## In3GaSe3S (No. 26), 2D sheet, 1-layer
rVV10 results
CBM depth below vacuum: 4.8 eV

## Ge3Te4 (R-3m)
DFT (LDA) results
remark: doubtful: it includes the strain energy of another functional's geometry
heat of formation: 0.0 eV per atom